formula & space group & system & theory & remark & result \\
\hline
Ga2Al3O8 (gallium aluminum oxide) & C2/m, No. 12 & - & MACE-MPA-0 (machine-learned potential) & without LO-TO splitting & maximum zone-center phonon frequency (no LO-TO splitting) 705 cm^-1 \\
intermetallic MgPt5Al2 (100) & I4/mmm, No. 139 & slab thickness = 4.0 Å & DFT (PBEsol) & - & theoretical energy band gap 0.00 eV \\
InAl2BAs4 & R3m & (11-20) surface, 9.8 Å film & r2SCAN meta-GGA & - & theoretical energy band gap 0.79 eV \\
intermetallic Ta6PdRhPt4 & I4/mmm, No. 139 & - & optB86b-vdW & doubtful: it includes the strain energy of another functional's geometry & enthalpy of formation -0.56 eV/atom \\
ordered In0.5Al0.5As0.5Sb0.5 (11-20) & R3m, No. 160 & slab thickness = 8.6 Å & HISS & - & IP 5.46 eV \\
intermetallic Ti2NbIn (001) & Cmcm, No. 63 & slab thickness = 4.7 Å & r2SCAN+SOC & doubtful: the cells may differ in a second way, such as a distortion that only some of them made, so their differences needn't come from the stated change & density of states N(E) averaged over approximately EF ± 0.2 eV 1.156 states/eV per atom \\
AuGaTe2 (gold gallium telluride) & P1, No. 1 & neutral antisite gold on the gallium sublattice (AuGa) (next to 1 Au and 4 Te), pure-element reservoirs, 32-atom supercell & MACE-MPA-0 (machine-learned potential) & doubtful: it includes the strain energy of another functional's geometry & energy of formation 0.86 eV \\
intermetallic Ti7Al6 & R-3m, No. 166 & - & BEEF-vdW & - & density of states N(E) averaged over approximately EF ± 0.4 eV 0.872 states/eV per atom \\
intermetallic WPt2Ni2 & C2/m, No. 12 & neutral vacant nickel site (VNi), calculated in a cell of 30 atoms & DFT (PBEsol) & - & density of states N(E) averaged over approximately EF ± 0.4 eV 0.841 states/eV per atom \\
ordered InGa0.5Al0.5Se3 (001) & C2/c, No. 15 & slab thickness = 7.9 Å & DFT-LDA & doubtful: it includes the strain energy of another functional's geometry & γ_surf 0.48 J/m^2 \\
intermetallic MgYNiCu (110) & F-43m, No. 216 & slab thickness = 9.2 Å & DFT-LDA & doubtful: it includes the strain energy of another functional's geometry & γ_surf 1.51 J/m^2 \\
AcAlS3 (actinium aluminum sulfide) & C2/m, No. 12 & chlorine at the sulfur position (ClS) (next to 2 Al), 1/18 substitution & HSE06 hybrid DFT & doubtful: it includes the strain energy of another functional's geometry & substitution energy 1.46 eV \\
PdNi3B2 (palladium nickel boride) & Fmm2, No. 42 & neutral antisite palladium on the nickel sublattice (PdNi) (site 2 of 2), pure-element reservoirs, 36-atom supercell & MACE-MPA-0 (machine-learned potential) & - & energy of formation 0.50 eV \\
Mn5ZnGa2 & I4/mmm & (100) surface, 5.6 Å film & DFT (PBEsol) & doubtful: the cells may be in different spin or electronic states, so their differences needn't come from the stated change & density of states N(E) averaged over approximately EF ± 0.2 eV 0.734 states/eV per atom; spin polarisation of the electronic states near the Fermi level 1.28 % \\
beta-RbCrCl3 (110) & C2/m, No. 12 & slab thickness = 12.0 Å & PBEsol+DMFT & not the ground state & maximum PM-phase persistent d-shell moment 3.946 μB; maximum short-time (τ = 0) d-shell moment 3.997 μB \\
intermetallic FeAl5 (001) & Pmma, No. 51 & slab thickness = 6.9 Å & r2SCAN meta-GGA & - & average nearest-neighbor distance 2.526 Å; separation of the film's two opposite outermost atomic planes 5.887 Å; shortest interatomic distance 2.466 Å \\
GdPdSb (gadolinium palladium antimonide) & - & (10-10)-oriented film, ca. 8 Å thick, outermost palladium exchanged for gold & r2SCAN meta-GGA & - & magnetization M 2.45 μ_B/atom \\
Rb5AuO2Po & P4/mmm, No. 123 & neutral vacant oxygen site (VO), calculated in a cell of 36 atoms & HSE06 hybrid DFT & doubtful & theoretical widest DOS gap near the Fermi level EF 1.223 eV; theoretical energy gap between occupied and unoccupied states 1.223 eV \\
intermetallic Fe2PtPd (110) & P4/mmm, No. 123 & slab thickness = 9.5 Å & r2SCAN meta-GGA & - & magnetization M 1.77 μ_B/atom \\
ordered In0.5Ga0.5S & I4/mcm, No. 140 & - & HSE06 hybrid DFT & - & theoretical energy band gap 0.00 eV \\
LiCrSe2 (lithium chromium selenide) & R-3m, No. 166 & - & HSE06 hybrid DFT & - & theoretical energy band gap 1.34 eV \\
NbW3S3Se5 & Cm, No. 8 & neutral vacant tungsten site (VW) (site 1 of 3), pure-element reservoirs, 24-atom supercell & r2SCAN+D3(BJ) & doubtful: the cell, or its vacuum, may be too small for this result & energy of formation 5.23 eV \\
ZrNbNiP (zirconium niobium nickel phosphide) & P2_1/m, No. 11 & (010) slab, slab thickness = 7.1 Å & HISS & - & density of states N(E) averaged over approximately EF ± 0.2 eV 0.639 states/eV per atom \\
intermetallic MnFe6Ga & P-6m2, No. 187 & - & rev-vdW-DF2 & doubtful & magnetization M 0.71 μ_B/atom \\